Bi$_4$Sb$_2$Te$_9$ (C2/m), (001) in-plane biaxial strain of +1.5% by PBE+D3(BJ) → lattice constant a 22.94 Å, unit-cell parameter b 4.411 Å, lattice parameter c 11.14 Å, calculated density 7.382 g/cm³, mean nearest-neighbour (NN) spacing 3.078 Å, shortest bond length from Bi to its first coordination sphere 3.074 Å